Simulation summary

Al2Cu [P-3m1], (10-10) surface, 12.3 Å film by DFT-PBEsol → mean distance to the nearest neighbour 2.484 Å, distance between the film's outermost nuclei 11.05 Å, shortest distance between two atoms 2.448 Å